Computed values

Ba2Bi3 in P4/mbm
functional: r²SCAN+rVV10
imaginary part of the interband dielectric function at 0.5 eV: 18
imaginary part of the interband dielectric function at 0.75 eV: 24
imaginary part of the interband dielectric function at 1 eV: 30
imaginary part of the interband dielectric function at 1.25 eV: 18
imaginary part of the interband dielectric function at 1.5 eV: 15
imaginary part of the interband dielectric function at 2 eV: 12

NbW4 in C2/m
functional: r²SCAN
imaginary part of the interband dielectric function at 0.5 eV: 24
imaginary part of the interband dielectric function at 0.75 eV: 22
imaginary part of the interband dielectric function at 1 eV: 36
imaginary part of the interband dielectric function at 1.25 eV: 34
imaginary part of the interband dielectric function at 1.5 eV: 30
imaginary part of the interband dielectric function at 2 eV: 23

Hf2FeRh in P4/mmm
functional: r²SCAN
imaginary part of the interband dielectric function at 3 eV: 16
imaginary part of the interband dielectric function at 5 eV: 12

Y2Mg2Cu in Ibam
functional: r²SCAN
imaginary part of the interband dielectric function at 0.5 eV: 86
imaginary part of the interband dielectric function at 0.75 eV: 56
imaginary part of the interband dielectric function at 1 eV: 42
imaginary part of the interband dielectric function at 1.25 eV: 38
imaginary part of the interband dielectric function at 1.5 eV: 29
imaginary part of the interband dielectric function at 2 eV: 18

VMnAs in P4/nmm
functional: r²SCAN
imaginary part of the interband dielectric function at 3 eV: 11
imaginary part of the interband dielectric function at 5 eV: 10

Y2CuAu4Ga3 in P-4m2
functional: r²SCAN
imaginary part of the interband dielectric function at 3 eV: 10
imaginary part of the interband dielectric function at 5 eV: 7.4

TaW2 in Fmmm
functional: r²SCAN
imaginary part of the interband dielectric function at 0.5 eV: 51
imaginary part of the interband dielectric function at 0.75 eV: 38
imaginary part of the interband dielectric function at 1 eV: 28
imaginary part of the interband dielectric function at 1.25 eV: 28
imaginary part of the interband dielectric function at 1.5 eV: 28
imaginary part of the interband dielectric function at 2 eV: 22

InNb3S6 in P63/mcm
functional: r²SCAN
imaginary part of the interband dielectric function at 0.5 eV: 6.7
imaginary part of the interband dielectric function at 0.75 eV: 11
imaginary part of the interband dielectric function at 1 eV: 6.9
imaginary part of the interband dielectric function at 1.25 eV: 5.3
imaginary part of the interband dielectric function at 1.5 eV: 2.2
imaginary part of the interband dielectric function at 2 eV: 6.0

Co5PdS8 in F-43m
functional: r²SCAN
imaginary part of the interband dielectric function at 3 eV: 10
imaginary part of the interband dielectric function at 5 eV: 4.1

NbV5Ir2 in P-4m2
functional: r²SCAN
imaginary part of the interband dielectric function at 0.5 eV: 74
imaginary part of the interband dielectric function at 0.75 eV: 88
imaginary part of the interband dielectric function at 1 eV: 58
imaginary part of the interband dielectric function at 1.25 eV: 47
imaginary part of the interband dielectric function at 1.5 eV: 47
imaginary part of the interband dielectric function at 2 eV: 40

Y2PtCu3Ga4 in P-4m2
functional: r²SCAN
imaginary part of the interband dielectric function at 3 eV: 8.1
imaginary part of the interband dielectric function at 5 eV: 8.7

Cu2SnTe4 in I-42m
functional: r²SCAN+rVV10
imaginary part of the interband dielectric function at 3 eV: 8.1
imaginary part of the interband dielectric function at 5 eV: 8.5

Sc2GaAl3 in Pmm2
functional: r²SCAN
imaginary part of the interband dielectric function at 0.5 eV: 23
imaginary part of the interband dielectric function at 0.75 eV: 26
imaginary part of the interband dielectric function at 1 eV: 29
imaginary part of the interband dielectric function at 1.25 eV: 28
imaginary part of the interband dielectric function at 1.5 eV: 28
imaginary part of the interband dielectric function at 2 eV: 19

Mg3Sc4S8 in C2/m
functional: r²SCAN
imaginary part of the interband dielectric function at 3 eV: 0.60
imaginary part of the interband dielectric function at 5 eV: 6.8

Hf4MnIn3 in P4/mmm
functional: r²SCAN
imaginary part of the interband dielectric function at 0.5 eV: 48
imaginary part of the interband dielectric function at 0.75 eV: 38
imaginary part of the interband dielectric function at 1 eV: 30
imaginary part of the interband dielectric function at 1.25 eV: 27
imaginary part of the interband dielectric function at 1.5 eV: 22
imaginary part of the interband dielectric function at 2 eV: 16

Sr4ScIn5 in P4/mmm
functional: r²SCAN
imaginary part of the interband dielectric function at 3 eV: 7.5
imaginary part of the interband dielectric function at 5 eV: 4.6

Nb4NiC2 in Cmcm
functional: r²SCAN
imaginary part of the interband dielectric function at 3 eV: 18
imaginary part of the interband dielectric function at 5 eV: 11

SrInGa2 in Pnma
functional: r²SCAN
imaginary part of the interband dielectric function at 3 eV: 17
imaginary part of the interband dielectric function at 5 eV: 5.4

Y2Pd5Cu5 in Pmmm
functional: r²SCAN
imaginary part of the interband dielectric function at 0.5 eV: 77
imaginary part of the interband dielectric function at 0.75 eV: 71
imaginary part of the interband dielectric function at 1 eV: 38
imaginary part of the interband dielectric function at 1.25 eV: 25
imaginary part of the interband dielectric function at 1.5 eV: 20
imaginary part of the interband dielectric function at 2 eV: 16

Ti2RhPdGa2 in P-6m2
functional: r²SCAN
imaginary part of the interband dielectric function at 3 eV: 12
imaginary part of the interband dielectric function at 5 eV: 8.0

Sr3ZnO in Pm-3m
functional: r²SCAN+rVV10
imaginary part of the interband dielectric function at 3 eV: 5.0
imaginary part of the interband dielectric function at 5 eV: 3.3

Cu7Ag in Pmmm
functional: r²SCAN
imaginary part of the interband dielectric function at 3 eV: 6.6
imaginary part of the interband dielectric function at 5 eV: 6.4

Y6SnSb5 in C2/m
functional: r²SCAN+rVV10
imaginary part of the interband dielectric function at 3 eV: 10
imaginary part of the interband dielectric function at 5 eV: 9.8

Hf4Ni2Al5 in P2/m
functional: r²SCAN
imaginary part of the interband dielectric function at 0.5 eV: 71
imaginary part of the interband dielectric function at 0.75 eV: 53
imaginary part of the interband dielectric function at 1 eV: 36
imaginary part of the interband dielectric function at 1.25 eV: 28
imaginary part of the interband dielectric function at 1.5 eV: 27
imaginary part of the interband dielectric function at 2 eV: 22